formula & space group & case & theory & substitution energy [eV] \\
\hline
rhombohedral Ca$_4$IrO$_6$ & R$\bar{3}$c & Mg atom occupying a Ca lattice site (6-fold site), sublattice concentration 1/16 & SevenNet-l3i5 (machine-learned potential) & 0.68 \\